Simulation summary

Compound & Symmetry & Case & Method & Remark & Formation energy E$_{f}$ [eV] \\
\hline
Al3In & R-3m & neutral H interstitial, under -1.5% of biaxial strain in the (111) plane, 36-atom cell, In-rich & PBE+D3 & doubtful: it includes the strain energy of another functional's geometry & 0.5 \\